Simulation summary

formula & symmetry & case & functional & remark & equilibrium activation energy Q for diffusion via Sc vacancies in the Sc-rich limit, measured from its lowest-energy site [eV] & Al-rich equilibrium activation enthalpy of diffusion via V_Sc, with its most stable site as the zero of energy [eV] \\
\hline
ScAl & Pm-3m & dissolved Ni, rich limits set by the pure elements or spontaneous vacancies, ignoring other compounds & RPBE on r2SCAN geometries & the same calculation in r2SCAN missed its lab check; may not be converged with the cell's size; this route is in doubt & 3.46 & 1.65 \\